- TiMn2Ga (P4/mmm): PBEsol (remark: doubtful) density of states within about 0.2 eV of the Fermi energy 0.518 states/eV per atom, average electron speed at the Fermi level 2.490 10⁵ m/s, spin polarisation in the vicinity of the Fermi level -54.80 %, maximum local spin moment 1.784 μB, MCA energy (positive for easy-axis anisotropy) 0.067 meV/atom, uniaxial magnetocrystalline anisotropy constant K_u (positive for easy axis) 0.849 MJ/m³
- Y3PtLi2 (P-3m1): PBEsol density of states within about 0.2 eV of the Fermi energy 0.625 states/eV per atom
- VAu3 (Pm-3m): HSE06 density of states within about 0.2 eV of the Fermi energy 0.382 states/eV per atom, spin polarisation in the vicinity of the Fermi level 4.50 %, maximum local spin moment 2.756 μB
- Mn4Co3Pt (P4/mmm): HSE06 density of states within about 0.2 eV of the Fermi energy 0.536 states/eV per atom, spin polarisation in the vicinity of the Fermi level -58.44 %, maximum local spin moment 3.815 μB
- Ba2IrO6 (Fm-3m), +3% biaxial strain parallel to (110): r²SCAN+SOC density of states within about 0.2 eV of the Fermi energy 0.636 states/eV per atom, energy relative to the unstrained structure 8.238 meV/atom, avg. in-plane stress (+ = tension) 2.797 GPa
- Sc2AuAl (P4/mmm), with the lattice vectors of Sc2AuIn: HSE06 density of states within about 0.2 eV of the Fermi energy 0.474 states/eV per atom, average electron speed at the Fermi level 5.127 10⁵ m/s
- Y4Sb3S (Pmm2): PBEsol density of states within about 0.2 eV of the Fermi energy 0.358 states/eV per atom
- Nb3W3Mo2 (Cmm2), uniaxially strained by +1% along [100]: PBEsol density of states within about 0.2 eV of the Fermi energy 0.573 states/eV per atom, energy relative to the unstrained structure 1.597 meV/atom, longitudinal stress in uniaxial tension (+) or compression (−) 3.342 GPa
- Fe3CoSi4 (R3), +3.6% biaxial strain parallel to (0001): r2SCAN density of states within about 0.2 eV of the Fermi energy 0.478 states/eV per atom, spin polarisation in the vicinity of the Fermi level -45.53 %, maximum local spin moment 1.347 μB
- Nb3Zr2W3 (Immm), shear strain of +1.2% between the [100] and [001] directions: HSE06 density of states within about 0.2 eV of the Fermi energy 0.773 states/eV per atom, energy relative to the unstrained structure 0.543 meV/atom, τ_shear 0.788 GPa
- Rb3CrTe4 (I-43m): N12 density of states within about 0.2 eV of the Fermi energy 0.553 states/eV per atom, spin polarisation in the vicinity of the Fermi level 99.66 %, maximum local spin moment 1.229 μB
- CrNi4 (I4/m): LDA density of states within about 0.2 eV of the Fermi energy 1.248 states/eV per atom
- IrAgCu2Al4 (P3m1): PBEsol density of states within about 0.2 eV of the Fermi energy 0.234 states/eV per atom
- sudovikovite (PtSe2), uniaxially strained by +1% along [11-20]: HSE06+D3(BJ) density of states within about 0.2 eV of the Fermi energy 0.081 states/eV per atom
- Nb3CN2 (Immm), shear strain of +1.5% between the [010] and [001] directions: r²SCAN+rVV10 density of states within about 0.2 eV of the Fermi energy 0.344 states/eV per atom
- Ga3BN2P2 (P3m1), external pressure of 6 GPa: PBEsol density of states within about 0.2 eV of the Fermi energy 0.162 states/eV per atom
- Ru2NiAl (Fm-3m), -0.5% biaxial strain parallel to (001): LDA density of states within about 0.2 eV of the Fermi energy 1.140 states/eV per atom, average electron speed at the Fermi level 2.756 10⁵ m/s
- RuS2 (P4_2/mnm): r2SCAN density of states within about 0.2 eV of the Fermi energy 0.361 states/eV per atom
- Co4PtCu (P-6): r²SCAN+SOC density of states within about 0.2 eV of the Fermi energy 0.724 states/eV per atom, maximum local spin moment 1.950 μB, maximum absolute site-resolved orbital moment m_orb 0.095 μB
- Ba2Rh2Zn (R-3m), -0.8% biaxial strain parallel to (10-10): vdW-DF-C09 density of states within about 0.2 eV of the Fermi energy 0.928 states/eV per atom
- VRe2 (Fd-3m): PBEsol+SOC (remark: doubtful) density of states within about 0.2 eV of the Fermi energy 1.242 states/eV per atom, maximum local spin moment 0.679 μB, maximum absolute site-resolved orbital moment m_orb 0.039 μB
- CrZn3 (I4/mmm): HISS density of states within about 0.2 eV of the Fermi energy 0.313 states/eV per atom, spin polarisation in the vicinity of the Fermi level -9.61 %, maximum local spin moment 4.058 μB
- PtCo2PdNi4 (Pmmm), -0.5% uniaxial strain along [100]: r2SCAN (remark: doubtful: the cells may be in different spin or electronic states, so their differences needn't come from the stated change) density of states within about 0.2 eV of the Fermi energy 0.996 states/eV per atom, spin polarisation in the vicinity of the Fermi level -73.66 %, maximum local spin moment 2.079 μB
- W2Ru5Ni (Amm2): MS-B86bl density of states within about 0.2 eV of the Fermi energy 0.625 states/eV per atom